Relaxed structures from a DFT study of the aqueous cleavage of the Mo-O bond of MoO2(OH)-OMoO2OH (a cluster model of MoO3) by acetic acid; 3 further explicit waters

They can include metastable forms and fragments. Learned potentials proposed many of the starting structures.

An intermediate (2 C, 12 H, 2 Mo and 12 O atoms, singlet), relaxed in B3LYP-D4 in a continuum of water:
28
pbc="F F F"
O -0.057 -3.186 -2.13
Mo -1.222 -1.939 -1.251
O -2.464 -1.972 -2.411
O -1.802 -2.868 0.067
O -1.572 -0.187 -0.466
Mo -1.233 1.489 0.204
O -2.372 1.8 1.43
O -1.682 2.517 -1.079
O -0.085 0.141 1.766
O 0.345 2.71 0.895
C 1.288 2.268 0.129
C 2.666 2.819 0.24
O 0.965 1.343 -0.66
O 0.783 -1.673 -0.051
O 0.002 -0.46 -2.632
O -1.77 -1.683 2.632
H -2.649 -1.321 2.822
H 0.386 0.589 2.487
H 0.668 -1.011 0.672
H 3.263 2.545 -0.637
H 3.128 2.387 1.144
H 2.63 3.909 0.371
H 1.514 -1.337 -0.593
H -0.731 -0.506 2.19
H 0.498 0.211 -2.123
H 0.658 -0.919 -3.18
H -1.875 -2.181 1.793
H 0.72 -3.485 -1.63

An intermediate (2 C, 12 H, 2 Mo and 12 O atoms, singlet), relaxed in B3LYP-D4 in a continuum of water:
28
pbc="F F F"
O 0.311 1.561 2.485
Mo 1.01 0.624 1.246
O 2.593 1.166 0.967
O 1.617 -1.75 -1.729
O 0.04 0.852 -0.372
Mo -1.951 -0.262 -1.125
O -1.606 0.52 -2.598
O -3.489 -0.963 -1.317
O -0.856 -1.744 -0.996
O -2.704 1.552 -0.193
C -2.639 1.104 1.005
C -3.13 1.904 2.16
O -2.142 -0.058 1.125
O 1.044 -1.145 1.78
O 1.67 0.998 -2.407
O 2.957 -2.535 0.619
H 0.629 0.99 -1.183
H 0.134 -1.729 -1.26
H 2.181 -1.968 -0.956
H -2.742 2.93 2.087
H -2.836 1.441 3.109
H -4.229 1.958 2.099
H 1.819 -0.822 -1.969
H 1.777 -1.728 1.403
H 2.43 1.593 -2.301
H 1.277 1.224 -3.266
H 2.983 -3.495 0.759
H 3.852 -2.218 0.827

An intermediate (2 C, 12 H, 2 Mo and 12 O atoms, singlet), relaxed in B3LYP-D4 in a continuum of water:
28
pbc="F F F"
O 1.24 0.647 -3.192
Mo -0.143 0.796 -2.217
O -0.61 2.611 -2.626
O -1.375 -0.063 -3.019
O 0.271 -0.675 -0.904
Mo 2.061 -1.505 0.103
O 3.087 -0.658 -0.948
O 1.458 -3.093 -0.745
O 3.083 -2.232 1.254
O 1.607 0.186 1.335
C 0.625 -0.33 2.011
C -0.125 0.512 2.981
O 0.355 -1.527 1.758
O -1.781 1.22 -0.551
O 1.068 1.965 -0.623
O -2.172 -1.444 -0.003
H -2.172 -1.85 0.878
H 1.273 1.474 0.206
H -1.439 1.696 0.223
H 0.578 1.054 3.63
H -0.694 1.263 2.408
H -0.816 -0.098 3.575
H 0.901 -2.972 -1.533
H -0.559 -1.112 -0.588
H 0.674 2.811 -0.36
H -2.116 0.36 -0.207
H -1.478 2.916 -2.315
H -2.803 -1.957 -0.532

The products' complex (2 C, 12 H, 2 Mo and 12 O atoms, singlet), relaxed in B3LYP-D4 in a continuum of water:
28
pbc="F F F"
O 1.648 -1.337 -0.519
Mo 1.114 -1.779 1.03
O 1.484 -0.535 2.138
O 1.987 -3.377 1.475
O -0.732 -2.001 1.009
Mo -1.395 1.063 -1.897
O -1.763 2.169 -3.157
O -2.706 1.032 -0.751
O -1.179 -0.513 -2.581
O 0.227 1.623 -0.918
C 1.46 1.672 -1.436
C 2.521 2.039 -0.444
O 1.658 1.43 -2.617
O -2.124 0.157 1.641
O -0.192 1.749 1.874
O -1.838 -2.723 -1.146
H 2.162 -3.586 2.411
H -1.661 -1.948 -1.736
H -0.019 1.882 0.917
H 3.501 2.094 -0.933
H 2.271 3.004 0.021
H 2.538 1.283 0.356
H -2.478 0.433 0.736
H -1.655 -0.719 1.481
H -1.346 0.846 1.818
H 0.524 1.141 2.149
H -1.203 -2.329 0.135
H -2.803 -2.769 -1.056

The products' complex (2 C, 12 H, 2 Mo and 12 O atoms, singlet), relaxed in B3LYP-D4 in a continuum of water:
28
pbc="F F F"
O -0.922 -2.571 0.698
Mo -2.197 -1.581 0.058
O -1.629 -0.74 -1.358
O -2.593 -0.38 1.256
O -3.717 -2.611 -0.427
Mo 0.67 2.265 0.68
O -0.155 3.658 1.17
O -0.397 0.964 1.93
O 2.034 2.145 1.679
O 1.167 0.223 -0.198
C 1.58 -0.179 -1.3
C 1.742 -1.63 -1.596
O 1.928 0.649 -2.25
O -1.092 1.814 -0.684
O 1.48 2.885 -0.966
O 0.635 -1.299 2.621
H 0.093 0.121 2.235
H 1.823 1.593 -1.912
H -1.945 2.14 -0.356
H 2.787 -1.902 -1.371
H 1.558 -1.831 -2.659
H 1.077 -2.221 -0.956
H -1.297 0.635 1.65
H -4.051 -3.288 0.187
H 0.934 3.496 -1.493
H -1.254 0.881 -0.992
H 1.575 -1.376 2.394
H 0.164 -1.858 1.959

The reactants' complex (2 C, 12 H, 2 Mo and 12 O atoms, singlet), relaxed in B3LYP-D4 in a continuum of water:
28
pbc="F F F"
O 0.815 4.174 -0.525
Mo 0.619 2.574 0.034
O 0.979 1.429 -1.35
O 1.732 2.297 1.306
O -1.126 2.379 0.662
Mo -2.258 1.345 1.792
O -3.368 2.351 2.637
O -1.285 0.457 2.945
O -3.133 0.204 0.809
O -0.474 -1.68 -0.698
C -1.133 -1.268 -1.659
C -0.698 -1.477 -3.076
O -2.246 -0.587 -1.528
O 2.183 -0.788 -1.005
O 2.437 -0.364 1.728
O 0.09 -1.406 1.839
H 2.3 0.609 1.736
H -2.495 -0.389 -0.573
H -0.235 -1.461 0.886
H -1.56 -1.546 -3.751
H -0.1 -0.598 -3.371
H -0.063 -2.369 -3.152
H 1.405 -1.38 -0.963
H 1.486 0.53 -1.216
H 3.079 -0.567 2.426
H 2.484 -0.73 -0.072
H -0.48 -0.707 2.321
H 1.045 -1.032 1.822

The reactants' complex (2 C, 12 H, 2 Mo and 12 O atoms, singlet), relaxed in B3LYP-D4 in a continuum of water:
28
pbc="F F F"
O 1.369 1.207 3.211
Mo 0.594 -0.155 2.114
O 1.98 -0.858 1.374
O 0.16 -1.214 3.367
O -0.692 -0.766 0.75
Mo -1.582 -0.771 -0.834
O -1.09 -2.134 -1.735
O -1.262 0.8 -1.802
O -3.269 -0.874 -0.539
O 1.527 0.56 -1.866
C 1.985 -0.553 -2.14
C 2.081 -1.074 -3.539
O 2.399 -1.398 -1.219
O 0.885 1.553 0.559
O -3.63 0.099 2.136
O -1.222 1.199 2.425
H -4.351 0.744 2.195
H 2.252 -1.066 -0.288
H -0.341 0.888 -2.14
H 2.971 -1.706 -3.663
H 1.192 -1.701 -3.722
H 2.082 -0.244 -4.256
H 1.15 1.188 -0.325
H -2.133 0.795 2.326
H -3.661 -0.235 1.216
H 0.077 2.068 0.405
H 1.746 1.964 2.73
H -1.216 1.685 3.265

The reactants' complex (2 C, 12 H, 2 Mo and 12 O atoms, singlet), relaxed in B3LYP-D4 in a continuum of water:
28
pbc="F F F"
O -1.37 -2.382 -0.072
Mo -2.099 -1.308 1.056
O -2.634 -2.293 2.333
O -1.626 0.387 -0.485
O -0.457 -0.621 1.843
Mo 0.936 0.578 1.967
O 2.338 -0.101 1.267
O 1.246 0.894 3.621
O 0.519 2.175 1.135
O 0.68 -0.123 -1.749
C 1.476 -1.051 -1.577
C 2.905 -0.985 -2.013
O 1.12 -2.192 -1.029
O 1.248 2.519 -1.317
O -2.798 0.619 2.197
O -3.821 -1.006 0.27
H -0.79 0.162 -0.971
H 0.16 -2.2 -0.751
H 2.189 2.741 -1.396
H 3.238 0.059 -2.057
H 2.969 -1.418 -3.026
H 3.548 -1.576 -1.347
H 1.168 1.589 -1.635
H 0.829 2.352 0.175
H -2.134 1.315 2.331
H -1.453 1.243 -0.061
H -3.815 -0.438 -0.52
H -3.574 1.059 1.812
